Calculated properties

Sr3MgGe2 in Pn-3m by PET-OMAD-S (machine-learned potential) (remark: doubtful: the cell and its end members may not have kept one structure) → mixing energy relative to Mg2Ge and Sr2Ge in the Fm-3m structure 81.43 meV atom⁻¹